Computed values

formula, symmetry, case, functional, calculated Eg (direct) [eV]
Ga4Se3S, P3m1, "+2% biaxial strain in the (0001) plane, other dimensions held", HSE06@PBE, 1.214
Sr2ZrTiO6, P4/mmm, -, HSE06, 3.638
In4CdZnSe8, C2, -, HSE06@PBE, 1.745
MoS2, -, "free-standing 2D crystal, both in-plane lattice constants changed by +2.4%", PBE, 1.436